Simulation summary

DFT (PBEsol) run on trigonal ordered In₀.₅Al₀.₅Sb [P3m1, #156], +1% biaxial strain in the (0001) plane finished: calculated min. direct gap = 0.367 eV
HSE06@PBE run on trigonal HgPbSSe [P3m1, #156] finished: calculated min. direct gap = 1.258 eV
HSE06@PBE run on tetragonal I₂Li₄PbSe₂ [P4/mmm, #123] finished: calculated min. direct gap = 1.457 eV
DFT (PBE) run on trigonal Cl₆K₂WZr [P3̄m1, #164] finished: calculated min. direct gap = 0.527 eV
r2SCAN meta-GGA run on orthorhombic GeO₈Si₂Zr [Imm2, #44] finished: calculated min. direct gap = 3.427 eV
DFT (PBE) run on rock-salt LiCl [Fm-3m] finished: calculated min. direct gap = 6.264 eV [measured: band gap 9.4 eV (NaCl structure)]
HSE06 hybrid DFT run on zinc-blende InN finished: calculated min. direct gap = 0.355 eV [measured: band gap 0.61 eV (zincblende, direct)]
PBE0@PBE run on rhombohedral ordered Mg₀.₅Cd₀.₅Ge₀.₅Si₀.₅O₃ [R3, #146] finished: calculated min. direct gap = 5.814 eV